Calculated properties

DFT-LDA predicts that MoAsI (space group Pnma) (at 6 GPa) has a mean atomic volume of 20.3 Å^3/atom.
DFT (PBE) gives Cs4BiVCl12 (space group R-3m) a mean atomic volume of 34.4 Å^3/atom.
DFT (PBE) predicts that SiGe (space group P-6m2) (-1.6% biaxial strain in the (0001) plane) has a mean atomic volume of 21.4 Å^3/atom.
rigid-ion Morse (force field) gives Ba2ZrTiO6 (space group Pmm2) (+1% equibiaxial strain in (001)) (remark: doubtful) a mean atomic volume of 14.0 Å^3/atom.